First-principles data

At the PET-OMat-S (machine-learned potential) level, CoCuSn2 in P-3m1 shows a volume of 18.1 Å^3/atom.
At the DFT-PBEsol level, Mn2Co3Si in Cmmm, No. 65 ((001)-plane biaxial strain: +3%, cell clamped out of plane) shows a mean NN distance of 2.433 Å, a distance from manganese to the closest atom in its first coordination shell of 2.455 Å and a maximum first-shell bond length around manganese of 2.882 Å.